We ran r²SCAN on gold substituting for silver (Au_Ag) in silver subfluoride (Ag₂F) (substitution level 1/18) and found that its lattice parameter a is 2.996 Å, its length of lattice vector c is 5.743 Å, its average of the 3 shortest interatomic distances from the doping site is 2.726 Å and its change in average atomic volume is 0.410 %.
When PtPd₃SiGe₃ (Pm) is calculated with PBE, the lattice parameter a is 5.790 Å, the b-axis lattice constant is 3.603 Å and the length of lattice vector c is 6.247 Å.
We ran PBEsol on TiTaGe2Si2 (C2) and found that its lattice parameter a is 4.869 Å, its b-axis lattice constant is 8.417 Å, its length of lattice vector c is 4.978 Å, its crystal density is 8.026 g/cm³, its average nearest-neighbor distance is 2.573 Å and its lattice parameter β (conventional cell) is 119.2 degrees.
We ran PBEsol on Sc₄C₃N (Pm3̄m) and found that its lattice parameter a is 4.597 Å.
We ran r²SCAN on Zn substituting for Cu (site 1 of 4) in InCu7O4 (C2/m) (1 in 14) and found that its lattice parameter a is 6.184 Å, its b-axis lattice constant is 5.947 Å, its length of lattice vector c is 9.418 Å, its average of the 2 shortest interatomic distances from the doping site is 1.945 Å and its change in average atomic volume is -0.818 %.
We ran PBEsol on GeSi₃ (R3m) (biaxially strained by +1.5% in the (0001) plane ({111} in cubic notation)) and found that its lattice parameter a is 3.938 Å and its length of lattice vector c is 18.93 Å.
When copper substituting for palladium (Cu_Pd) in ZrTiPd₂Sn₂ (P4̄m2) (12.5% Cu doping) is calculated with PBEsol, the lattice parameter a is 4.389 Å, the length of lattice vector c is 6.211 Å, the average of the 8 shortest interatomic distances from the doping site is 2.662 Å and the change in average atomic volume is -0.777 %.
We ran PBEsol on O substituting for Ge (next to 3 Ge and 1 Si) in Si3Ge2Sn (P3m1) (1 in 8) and found that its lattice parameter a is 4.031 Å, its length of lattice vector c is 9.882 Å, its average of the 4 shortest interatomic distances from the doping site is 2.586 Å and its change in average atomic volume is -0.285 %.